Within HSE06, interstitial C complexed with a substitutional B impurity in diamond cubic silicon (minimum-energy configuration at every charge state) is found to have a relaxation volume (charge 0) of -2.0 Å³, a slope of the formation energy with tensile biaxial strain in the (001) plane (charge 0, minimum over orientations) of -59 meV/%, a slope of the formation energy with tensile biaxial strain in the (001) plane (charge 0, maximum over orientations) of 165 meV/%, a slope of the formation energy with tensile strain under uniaxial stress along [110] (charge 0, minimum over orientations) of -27 meV/% and a slope of the formation energy with tensile strain under uniaxial stress along [110] (charge 0, maximum over orientations) of 102 meV/%.